First-principles data

tetragonal GdFePO in P4/nmm, No. 129 | DFT (r2SCAN) | magnetization M 0.00 μ_B/atom